Simulation summary

Formula	Space group	Case	Functional	Remark	Result
wurtzite AlN with Mg on 8.33% of the cation sites and Ti on 8.33% of the cation sites	-	(0001) film at 0% biaxial strain, one quasi-random Al40Mg4Ti4N48 cell, uniform polarization reversal through the layered hexagonal structure	DFT-r2SCAN	the same calculation in r2SCAN+rVV10 missed its lab check; real films switch at far lower fields	intrinsic coercive field from the maximum slope of the switching path, forward 30.8 MV/cm; ideal coercive field from the steepest point of the switching energy profile, backward 29.7 MV/cm
CH3 adsorbed on Al-terminated θ-CuAl2(001) precovered with 2.2 acac per nm²	-	1.83 nm² cell, acac: acetylacetonate	r2SCAN+rVV10//rev-vdW-DF2	the same calculation in rev-vdW-DF2 missed its lab check on clean surfaces; the surface itself rearranges; the layer rearranges into a higher form than its reference, and a lower one may exist; the layer has a lower arrangement that the search missed	adsorption energy (negative values indicate binding) -2.14 eV
substitutional SH at the Se site in a freestanding InSe monolayer	-	-	DFT-HSE06	a shallow level, mostly set by the cell's size; depends on the cell's size; one charge is never the lowest in HSE06 (negative U); such values missed their lab check	(0/+) thermodynamic transition level above the valence band edge 1.88 eV; (0/+) thermodynamic transition level below the conduction band edge 0.38 eV; ε(+1/0) vs. vacuum -4.55 eV
the gas-phase reaction Si(nBu)Cl3 → SiCl3 + nBu	-	-	ωB97M(2)//PBE0-D3(BJ)	-	ΔH$_{diss}$(298 K) of the bond 391.1 kJ/mol
W (110), bare	-	reaction W(CO)6 → W(CO)5* + CO*, at a gas pressure of 10 Pa, in a 1.13 nm² simulation cell	transition-state theory on rev-vdW-DF2//r2SCAN+rVV10	this method missed its lab check on sticking probabilities; a lower path may exist; other bonds change too	decadic logarithm of the reverse reaction rate constant, k in s⁻¹, at 250 °C 5.1; log10 of the fraction of impinging molecules that react at 250 °C 0.0
gas-phase reaction HfCl4 + Si(OH)2(OSiH3)2 → Hf(OSi(OH)(OSiH3)2)Cl3 + HCl	-	second reactant: a molecular model of a geminal silanol; surface modeled: silica	PW6B95-D3(BJ)//ωB97X-D3(BJ)	not checked against measurements; the new group bends back onto the metal, which a surface may not allow	Δ$_{r}$H(298 K) -19.2 kJ/mol
NbCl$_{5}$(g) + 13/12 Si$_{3}$H$_{8}$(g) → NbSi$_{2}$(s) + 5/4 SiCl$_{4}$(g) + 13/3 H$_{2}$(g)	-	-	RPBE//rev-vdW-DF2	this method missed its lab check, putting depositions too far uphill	ΔE$_{el}$ for the reaction -1.96 eV; reaction Gibbs energy at 200 °C with all gaseous species at partial pressures of 1 bar -3.57 eV; reaction Gibbs energy at 300 °C with all gaseous species at partial pressures of 1 bar -3.87 eV; reaction Gibbs energy at 400 °C with all gaseous species at partial pressures of 1 bar -4.17 eV
Cl_S substitutional impurity in free-standing monolayer SnS with a puckered honeycomb lattice	-	-	r2SCAN+rVV10	an unsure charge correction; such values missed their lab check	(2-/-) thermodynamic transition level above the valence band edge 2.37 eV; (2-/-) thermodynamic transition level below the conduction band edge -0.50 eV; ε(-1/-2) vs. vacuum -2.58 eV
densified a-SiO$_{2}$	-	one He atom, min.-energy site, 1 cell, d(center–nearest atom) = 2.76 Å in pristine glass, min. contact d(He···O) = 2.78 Å	PBE0-D3(BJ) on r2SCAN+rVV10 geometries	not checked against measurements; the glass is a bond-switching model	dissolution energy (referenced to the free gas, negative if favorable) -0.03 eV
the product complex of the gas-phase reaction Hf(CH3O)3Cp + HOSiH2OSiH2OH → Hf(OSiH2OSiH2OH)(CH3O)3 + CpH	-	singlet; path: direct proton transfer from the second OH; second reactant: a molecular model of a pair of neighbouring silanols; surface modeled: silica	PBE0-D3(BJ)//ωB97X-D3(BJ)	not checked against measurements	H − H(separated reactants) at 298 K -77.2 kJ/mol
single C atom adsorbed on Pd(111)	-	-	r2SCAN+rVV10	not checked against measurements; the slab's magnetism may be an artefact	E$_{ads}$ (vs. isolated atom, negative = bound) -6.934 eV
CTi	Fm-3m	(111) surface, 17.5 Å slab, with a stepped cut in a cell of 6.12 × 6.12 Å at 60°, for the C atom 0.03 Å below the outermost atom	DFT-r2SCAN	r2SCAN probably overstates the clean faces' magnetism	net Bader charge -0.91 e; nearest-neighbour C-C distance 1.347 angstrom; local magnetic moment 0.02 Bohr magnetons
cubic BAs	F-43m	vacancy of B, net spin 2 μB at charge -1 and 1 μB at charge -2	DFT-HSE06	the spin is unsure; the carrier changes its orbital on the way; from an extrapolated curve; such barriers missed their lab check, and real ones can be far lower	classical barrier for electron capture at charge state -1 (configuration-coordinate diagram) 1.10 eV
H$_{3}$O⁺-assisted cleavage of the Si–O bond by HF in water for the Si(OH)$_{3}$-OSi(OH)$_{3}$ cluster model of SiO$_{2}$	-	associative mechanism, 3 additional explicit waters, preformed etchant complex at 1 mol/L	ωB97M-V/SMD//B3LYP-D4	this method missed its lab check; the change with temperature is unreliable	ΔG‡(80 °C, largest rise from reactants or any earlier minimum) 70.4 kJ/mol; log10(k$_{Eyring}$/s⁻¹) per bond at 80 °C with 1 mol/L pre-associated etchant 2.5
gas-phase reaction SiCl3F → SiCl2F + Cl	-	-	a collision-limit estimate on r2SCAN-D4//PBE0-D3(BJ) with Lindemann falloff	not checked against measurements	upper bound on the rate constant as log10(k/s⁻¹), 300 °C, 100 Pa N$_{2}$ -24.9
Ru (0001), bare	-	HfCl4 adsorbed on a full inhibitor layer of aniline (bound by aniline → C6H6N* + ½ H2; 1.9 per nm²), at a gas pressure of 10 Pa, in a 1.57 nm² simulation cell	transition-state theory on r2SCAN+rVV10	not checked against measurements; with estimated vibrations	common logarithm of the fraction of sites occupied by the intact molecule at equilibrium at 250 °C, disregarding reactions 0.0